Simulation summary

HSE06 gives NaInGa2S4 [I4/m] (remark: doubtful: the cell and its end members may not have kept one structure) an energy relative to the composition-weighted average of InGaS₂ and NaGaS₂ in their I4/mcm forms of 74.68 meV per atom.